DFT results

According to HSE06 hybrid DFT, BaZn2Sb (P4mm) (remark: without LO-TO splitting) has an ω_max(Γ) of 160 cm-1.

At the DFT (PBEsol) level, hexagonal Ti2ZrAl6 intermetallic (P6/mmm) shows a cell volume per atom of 16.5 Å³ per atom.